Computed values

monoclinic indium gallium zinc oxide (InGaZnO₄) [#10], complex of a native oxygen interstitial and a hydrogen interstitial defect (Oᵢ–Hᵢ), row-ordered Ga/Zn, charge state -1, C1 symmetry (close to Cs)
functional: PBEsol at r2SCAN's lattice
remark: the defect has a further local mode, which wasn't calculated
H···O distance from the defect H atom to the nearest acceptor it points toward: 1.956 Å
O-H bond distance at the defect site: 0.976 Å

amorphous Al2O3 with 7.2 OH per nm², reaction O-H* + SiH3(nBu) → O-SiH2(nBu)* + H2 (SiH3(nBu) = butylsilane), 1.11 nm² cell
functional: ωB97M-V//r2SCAN+rVV10
remark: not checked against measurements; one patch of a glass that a learned potential made; the slab has a lower form
reaction energy before product desorption, relative to the separated reactants: -1.24 eV
ΔE, separated reactants → separated products: -1.10 eV
energy of desorption of the volatile product: 0.14 eV

wurtzite polymorph of GaN with 2.08 vacancies per 100 cation sites charge-balanced by 2.08 vacancies per 100 N sites, zero stress, Ga₄₇N₄₇ supercell, homogeneous polarization switching via the layered hexagonal phase
functional: r2SCAN meta-GGA
remark: not checked against measurements
polarisation switching barrier: 424.2 meV per formula unit
relative energy of the reversed state (initial state = 0, dopants not redistributed): -0.1 meV per formula unit

59° (9̄ 3 4)/(7 1̄ 1̄6) asymmetric grain boundary in C11b MoSi₂
functional: RPBE
remark: not checked against measurements
grain boundary formation energy: 2.1 J/m²

TiO₂(101) (anatase, clean surface), ordered monolayer of the phosphonic acid C4H11O3P (R-PO(OH)2 → RPO3H* + H*, R = butyl, H* on a surface anion), grafting density 5.17 molecules/nm², 2 per simulation cell
functional: optB88-vdW on rev-vdW-DF2 geometries
remark: this kind of calculation missed its lab check; such changes were mostly too negative; protons moved, so the layer isn't quite the equation's product
ΔΦ (vacuum level shift, no band bending): -1.51 eV

Mo(111) with adsorbed AlF
functional: detailed balance with unit sticking on optB88-vdW//rev-vdW-DF2
remark: the same calculation in rev-vdW-DF2 missed its lab check on binding energies
log10 of the desorption rate constant in s⁻¹ at 200 °C: -14.8
log10 of the desorption rate constant in s⁻¹ at 300 °C: -9.4
log10 of the desorption rate constant in s⁻¹ at 400 °C: -5.7

dissociation of adsorbed CH₃NCH into adsorbed CH₃N and CH on the Al-terminated Al₃Ti(110) surface
functional: rev-vdW-DF2
transition-state C–N bond length for the bond being broken: 1.87 Å
magnitude of the imaginary frequency at the transition state in the rigid-slab approximation: 470 cm⁻¹
transition-state net Bader charge of the adsorbate: -2.50 e
ΔE_ZPE‡ for the forward reaction: -0.08 eV

O⁻ production by DEA to gas-phase OsOCl₂ with OsCl₂ as the neutral fragment
functional: CCSD(T)//ωB97X-D3(BJ)
remark: not checked against measurements; some of this molecule's thresholds have a large triples correction
Eth (thermochemical, 0 K): 4.33 eV

HfO₂ in the centrosymmetric, antipolar orthorhombic Pbca structure, lattice-matched to the polar phase's (101) plane under -3% biaxial strain, in its own preferred orientation by energy
functional: r2SCAN+rVV10
effective coordination number of hafnium: 6.8
average bond distance of Hf to its bonded neighbors: 2.113 Å
effective coordination number of oxygen: 3.4
average bond distance of O to its bonded neighbors: 2.111 Å

Hf(NEtMe)4 adsorbed on Ge(100)-(2×1), with one H on each dimer atom, molecularly adsorbed at 0.39 per nm²
functional: r2SCAN+rVV10
remark: not checked against measurements
adsorption energy, negative when adsorption is favourable: -0.76 eV

otherwise H-passivated Si(111) surface, reaction Ge2H6(g) → GeH3* + GeH3* (dissociative adsorption) at two neighbouring top atoms (bare Si and bare Si), A = 1.15 nm² per surface cell
functional: r2SCAN+rVV10
ZPE contribution to the adsorption energy of the precursor state before reaction: 0.00 eV
ZPE correction to the reaction energy, separated reactants → product: 0.03 eV

the gas-phase dissociative ionization e⁻ + MoO2H → Mo(O)H + O⁺ + 2 e⁻
functional: CCSD(T)//ωB97X-D3(BJ)
remark: not checked against measurements; a large triples correction
Eth (thermochemical, 0 K): 20.07 eV

bare NiSi(010), in the setting Pnma, whose b is the shortest axis, surface Ni atom (bonded to 5 Si, and to I of the adsorbate; level with the adsorbate-free surface's top heavy atom) beside reacted SiH2I2 (split into SiH2 (on Ni and Si), I (on Ni) and I (on Si)), coverage 0.89 per nm²
functional: PBEsol ΔSCF on r2SCAN+rVV10 geometries
remark: its lab check passed, but had no case like this; the thin slab distorts; the surface is metastable, as it has a lower form; other products may be lower
Ni 2p3/2 BE shift from the substrate signal: -1.00 eV

decomposition of adsorbed CH₃NC(CH₃)NCH to adsorbed CH₃CNCH₃ and adsorbed HCN on the Ru(101̄1) surface
functional: r2SCAN+rVV10//rev-vdW-DF2
remark: not checked against measurements
reaction energy at infinite separation of the adsorbed species: -0.55 eV

amorphous SiO2 with 4.1 OH per nm², C atom (in C2H5Al; bonded to 2 H, C and Al) of the adsorbed product of the step O-H* + O-AlEt2* → (O)2AlEt* + C2H6 (earlier: AlEt3 monomer binds at O-H and loses Et as C2H6), coverage 0.69 per nm²
functional: HSE06 ΔSCF on r2SCAN+rVV10 geometries
remark: its lab check passed, but had no case like this; one small patch, and a learned potential made the glass; the surface is metastable, as it has a lower form; the product may have lower forms
C 1s core-electron binding energy (CEBE) from the adsorbate-free substrate's vacuum level on a scale anchored to one measured line: 290.15 eV

β-Si3N4 [P63/m], P on Si's site next to P on Si's site, in its lowest form at each charge
functional: DD-r2SCAN
remark: not checked against measurements
minimum principal component of the elastic dipole tensor for q = 0 (positive = expansive): -12.9 eV
middle principal value of the elastic dipole tensor Pij at q = 0 (positive = expands the crystal): -1.2 eV
maximum eigenvalue of the elastic dipole tensor Pij for q = 0 (positive = expansive): 5.2 eV